DFT results

Task: estimate the rev-vdW-DF2 result for CH₃CH₂CH₂CH on Co(0001).
Answer: net Bader charge on the adsorbate -0.41 e, work function change on adsorption (one adsorbate per 0.85 nm²) -0.65 eV and highest harmonic wavenumber of the adsorbate 3006 cm-1

Q: What does rev-vdW-DF2 give for SiCl₂OCH(CH₃)₂* on Si/Ti-terminated Ti₅Si₃(0001) (remark: the program warned about an electronic state)?
A: The net Bader charge on the adsorbate is -0.84 e, the work function change on adsorption (one adsorbate per 1.44 nm²) is -0.43 eV and the highest harmonic wavenumber of the adsorbate is 3023 cm-1.